At the DFT (r2SCAN) level, one chlorine atom introduced into the amorphous Ru$_{37}$Ta$_{37}$N$_{26}$ structure (mean across supercells) (remark: not checked against measurements; a most stable site has a host atom moved to another place, and a lower one may have been missed; an unconverged hop may be higher; a site's energy may be too low, if the glass itself settled; leaves out a cell with no converged saddle; a learned potential made the glass) shows a ZPVE correction to the diffusion activation energy of 0.00 eV.